First-principles data

When VNb2TaC4 (R3m) is calculated with MACE-MPA-0 (machine-learned potential), the formation energy is -0.51 eV/atom. We ran WC on LaTiO2S (P4/mmm) (remark: doubtful: it includes the strain energy of another functional's geometry) and found that its formation energy is -2.72 eV/atom.